Calculations on the (010) surface of BaSn2S5 [Pccn, orthorhombic] (terminated by half a plane of BaS over S, from the bulk band edges) with HSE06 yield a VBM depth below vacuum of 5.82 eV.

Calculations on the point defect Ge_P in β-RuP4 [P-1, triclinic] (site 2i at 0.21 0.7 0.88) with r2SCAN with HSE06 band edges yield an E(0/-) - E_VBM of 0.18 eV and an E_CBM - E(0/-) of 1.75 eV.

Calculations on the point defect Li_Zn in MgZn2O3 [Imm2, orthorhombic] with r2SCAN with HSE06 band edges (remark: further charges may be stable) yield an E(0/-) - E_VBM of 0.93 eV and an E_CBM - E(0/-) of 2.27 eV.

With HSE06, we obtain for F interstitial migration in ZnO (q=-1) (remark: this method missed its lab check) a migration energy within the (0 0 1) plane of 0.77 eV.

Calculations on the neutral point defect V_Co in Ta3Co3C [Fd-3m, cubic] (site 32e at 0.2 0.2 0.2, Co-rich) with r²SCAN yield a formation energy of 2.02 eV.

With r2SCAN with HSE06 band edges, we obtain for the point defect Ta_Mo in RbMoO3(IO3) [Pna21, orthorhombic] a FWHM at 300 K of the luminescence from electron capture by a centre of charge 0 of 0.67 eV.

With r2SCAN with HSE06 band edges, we obtain for N on O's site in CaSeO4 [I41/a] (remark: further charges may be stable) a zero-phonon line energy E_ZPL for capture of an electron by the defect with charge 0 of 2.89 eV and a Franck–Condon relaxation energy on electron trapping by the 0 charge state of 2.53 eV.

With r2SCAN with HSE06 band edges, we obtain for the point defect O_N in cubic Si3N4 (in the growth that favours it most) an energy of defect formation with the Fermi level at the gap centre of 1.00 eV.

With r2SCAN+rVV10, we obtain for the (011) surface of C24H28B2CaN16O2 [P-1, triclinic] (terminated by H (out of C2H2N) over CHN (out of C3H3N), half a plane of C2N2, C2H2 (out of C3H3N), H, H, C2H2, C2HN (out of C2H2N) and N, from the bulk band edges) a VBM depth below vacuum of 6.58 eV.

With r²SCAN, we obtain for the (001) surface of SrRh2P2 [I4/mmm, tetragonal] (terminated by half a plane of Sr over P) a surface formation energy of 0.77 J/m².

With r2SCAN+rVV10, we obtain for the (010) surface of HgCdTe2 [Cm, monoclinic] (terminated by HgCdTe2 over HgCdTe2) a vertical relaxation of surface mercury (negative towards the centre of the slab) of -0.62 angstrom, a vertical relaxation of surface cadmium (negative towards the centre of the slab) of -0.61 angstrom and a vertical relaxation of surface tellurium (negative towards the centre of the slab) of 0.24 angstrom.

With r2SCAN+rVV10, we obtain for Cu3(TeO3)2Br2 [C2/m] a computed electronic band gap of a single layer of 1.04 eV, a computed smallest direct gap of the isolated layer of 1.07 eV and a computed energy gap of an isolated layer including spin–orbit effects of 1.02 eV.

With r²SCAN, we obtain for a substitutionally disordered alloy of Ta0.75Hf0.25B2 [P6/mmm, hexagonal] a mixing energy of -4.2 meV atom⁻¹, an enthalpic interaction parameter of -0.067 eV per shared site, a crystal density of 12.05 g/cc and a volume expansion relative to Vegard's rule of -0.2 %.

With r²SCAN, we obtain for the (114) surface of NdBi2O4Cl [P4/mmm, tetragonal] (terminated by BiO2 over NdCl) (remark: 4f levels left out) a computed surface gap of 1.29 eV.

Calculations on the point defect S_Zn in Zn4P6N12S [I-43m, cubic] with HSE06 yield an E(0/-) - E_VBM of 2.52 eV, an E_CBM - E(0/-) of 3.31 eV, an E(-/2-) - E_VBM of 2.86 eV and an E_CBM - E(-/2-) of 2.97 eV.

With r²SCAN, we obtain for the (114) surface of CuAl3P2Se2 [P-4m2, tetragonal] (terminated by CuAl3P2Se2 over CuAl3P2Se2) a surface formation energy of 0.75 J/m².